Task: estimate the RPBE result for ordered Sc₀.₅In₀.₅N in R3̄m, rhombohedral (-4.5% uniaxial deformation along [0001]).
Answer: energy difference ΔE with respect to the unstrained lattice 23.98 meV per atom and σ (uniaxial, tension positive) -13.18 GPa

Task: estimate the PBEsol result for VMo₃N₄ in P3̄m1, trigonal (+1% (0001) biaxial strain).
Answer: volume per atom 9.6 Å^3/atom

Q: What does LDA give for FeBr₃ in R3̄, rhombohedral (remark: not the ground state)?
A: The volume per atom is 25.1 Å^3/atom.

Q: What does rev-vdW-DF2 give for WMoTe4 in P-6m2 (+2% biaxial strain in the (0001) plane)?
A: The softest optical mode frequency at q = 0 (negative if unstable) is 24.08 cm⁻¹.

Task: estimate the vdW-DF2 result for TiVO₄ in Cmmm, orthorhombic.
Answer: DOS at the Fermi level 0.559 states/eV per atom, spin polarization P close to the Fermi level 100 % and maximum atom-resolved spin moment 0.989 μB

Q: What does PET-MAD-S 1.6 (machine-learned potential) give for ordered CdS₀.₇₅Se₀.₂₅ in P3m1, trigonal?
A: The isotropic shear modulus μ (Hill approximation) is 15.02 GPa, the VRH Young's modulus is 41.45 GPa, the single-crystal elastic constant C11 is 79.09 GPa, the single-crystal elastic constant C12 is 50.30 GPa, the single-crystal elastic constant C13 is 42.32 GPa and the single-crystal elastic constant C33 is 87.84 GPa.

Experimentally, unstrained CuS (covellite, P63/mmc) has a = 3.802, c = 16.43 Å and a density of 4.67 g/cm³.
Task: estimate the PBE result for covellite CuS in P6₃/mmc, hexagonal (+1.2% uniaxial deformation along [0001]).
Answer: unit cell dimension a 3.803 Å, length of lattice vector c 16.70 Å, ρ_calc 4.555 g cm⁻³, mean distance to the closest neighbouring atom 2.209 Å, minimum distance from S to its nearest neighbors 2.118 Å and longest S bond length in the first coordination shell 2.383 Å

Q: What does MACE-MPA-0 (machine-learned potential) give for WMo₅C₆ in Amm2, orthorhombic (under uniaxial strain of -1.5% in the [001] direction, other dimensions fixed)?
A: The energy difference ΔE with respect to the unstrained lattice is 4.357 meV per atom and the σ (uniaxial, tension positive) is -9.211 GPa.